K$_{2}$CuNbS$_{4}$ in Fddd, on the r2SCAN+rVV10 structure | TASK | calculated least direct gap: 2.71 eV
ReCl$_{3}$ in R-3m | DFT-HSE06 (remark: it relaxed far from the starting structure) | calculated least direct gap: 1.84 eV